Computed values

reaction Rh(EtCp)(chd)* → Rh(chd)* + (EtCp)* on Rh(211) precovered with 7.9 O per nm², 1.78 nm² cell, chd: 1,3-cyclohexadiene by harmonic transition-state theory on r2SCAN+rVV10//rev-vdW-DF2 (remark: the same calculation in rev-vdW-DF2 missed its lab check on clean surfaces' barriers; a lower path may have been missed; the slab's lower magnetic state isn't used; may be too fast, as any rise to the separated fragments isn't counted) -> log10 of the reaction probability per collision from the gas (300 °C, if the layer doesn't block it) 0.0
the reaction H2* → 2 H* on Mo(110) precovered with 10.7 F per nm², 1.12 nm² cell by harmonic transition-state theory on optB88-vdW//rev-vdW-DF2 (remark: the same calculation in rev-vdW-DF2 missed its lab check on clean surfaces' barriers; the layer has a lower arrangement that the search missed; any barrier to entering the layer is left out) -> log10 of the reaction probability per collision from the gas (300 °C, if the layer doesn't block it) -2.5
reaction MoH2Cp2* → MoH2(Cp)* + (Cp)* on Si-terminated tetragonal MoSi2(112) precovered with 6.1 Cl per nm², A = 1.65 nm² by harmonic transition-state theory on RPBE//rev-vdW-DF2 (remark: the surface itself rearranges; the layer rearranges into a higher form than its reference, and a lower one may exist; the search may have missed a lower arrangement of the layer; may include a further rebuilding of the surface; DFT didn't follow the whole path; may be too fast, as any rise to the separated fragments isn't counted) -> log10 of the reaction probability per collision from the gas (300 °C, if the layer doesn't block it) -43.8
the reaction SiHCl3* → SiCl3* + H* on Co/Si-terminated CoSi(100) precovered with 8.5 Cl per nm², 1.17 nm² cell by harmonic transition-state theory on optB88-vdW//rev-vdW-DF2 (remark: the same calculation in rev-vdW-DF2 missed its lab check on clean surfaces' barriers; the layer rearranges into a higher form than its reference, and a lower one may exist; any barrier to entering the layer is left out; may be too fast, as any rise to the separated fragments isn't counted) -> log10 of the reaction probability per collision from the gas (300 °C, if the layer doesn't block it) -21.6
elementary step SiH3Cl* → SiH2Cl* + H* on TaSi2(10-12) (Si termination) with N(CH3)2 pre-adsorbed at 3.9 per nm², A = 1.53 nm² by harmonic transition-state theory on r2SCAN+rVV10//rev-vdW-DF2 (remark: the same calculation in rev-vdW-DF2 missed its lab check on clean surfaces' barriers; the saddle has no imaginary mode on a rigid slab; the layer rearranges into a higher form than its reference, and a lower one may exist; any barrier to entering the layer is left out) -> log10 of the reaction probability per collision from the gas (300 °C, if the layer doesn't block it) -2.7
reaction SiH4* → SiH3* + H* on Si-terminated IrSi(011) (axes b < a < c) precovered with 2.5 CH2CHCH2 per nm², A = 1.57 nm² by harmonic transition-state theory on r2SCAN+rVV10//rev-vdW-DF2 (remark: the same calculation in rev-vdW-DF2 missed its lab check on clean surfaces' barriers; any barrier to entering the layer is left out) -> log10 of the reaction probability per collision from the gas (300 °C, if the layer doesn't block it) -1.0
CH3OH* → CH2OH* + H* on Ir(211) precovered with 12.8 F/nm², A = 1.09 nm² by harmonic transition-state theory on rev-vdW-DF2 (remark: this method missed its lab check on clean surfaces' barriers; any barrier to entering the layer is left out) -> log10 of the reaction probability per collision from the gas (300 °C, if the layer doesn't block it) 0.0
the reaction SiH3N(CH3)2* → SiH2N(CH3)2* + H* on Si-terminated PtSi(011) (axes b < a < c) precovered with 3.8 CH3 per nm², 1.58 nm² cell by harmonic transition-state theory on rev-vdW-DF2 (remark: this method missed its lab check on clean surfaces' barriers; any barrier to entering the layer is left out; may be too fast, as any rise to the separated fragments isn't counted) -> log10 of the reaction probability per collision from the gas (300 °C, if the layer doesn't block it) -1.0
reaction Sc(MeCp)3* → Sc(cyclo[C(CH2)CHCHCHCH])(MeCp)2* + H* on Al/Sc-terminated Al3Sc(111) precovered with 2.0 (MeCp) per nm², A = 2.03 nm² by harmonic transition-state theory on rev-vdW-DF2 (remark: this method missed its lab check on clean surfaces' barriers; the surface itself rearranges; any barrier to entering the layer is left out; may be too fast, as any rise to the separated fragments isn't counted) -> log10 of the reaction probability per collision from the gas (300 °C, if the layer doesn't block it) -5.5
the reaction Ru(Me-amd)2(CO)2* → Ru(Me-amd)2(CO)* + CO* on Al-terminated RuAl(100) precovered with 2.5 CH3 per nm², 1.61 nm² cell, Me-amd: N,N'-dimethylacetamidinate by harmonic transition-state theory on RPBE//rev-vdW-DF2 (remark: the barrier may be far too high, as the path may not begin at the reactant's lowest pose; the saddle has no imaginary mode on a rigid slab; any barrier to entering the layer is left out; DFT didn't follow the whole path; may be too fast, as any rise to the separated fragments isn't counted) -> log10 of the reaction probability per collision from the gas (300 °C, if the layer doesn't block it) -23.1
Si2Cl6* → SiCl2SiCl3* + Cl*, Ni/Si-terminated NiSi(111), 1.9 Me-amd nm⁻² precoverage, 1.54 nm² cell, Me-amd: N,N'-dimethylacetamidinate by harmonic transition-state theory on RPBE//rev-vdW-DF2 (remark: the search may have missed a lower arrangement of the layer; may be too fast, as any rise to the separated fragments isn't counted) -> log10 of the reaction probability per collision from the gas (300 °C, if the layer doesn't block it) -17.7
reaction SiH4* → SiH3* + H* on Si-terminated CoSi2(111) precovered with 2.7 Me-amd per nm², 1.49 nm² cell, Me-amd: N,N'-dimethylacetamidinate by harmonic transition-state theory on rev-vdW-DF2 (remark: this method missed its lab check on clean surfaces' barriers; the layer has a lower arrangement that the search missed; counts from the reactant's rearranged layer) -> log10 of the reaction probability per collision from the gas (300 °C, if the layer doesn't block it) -5.8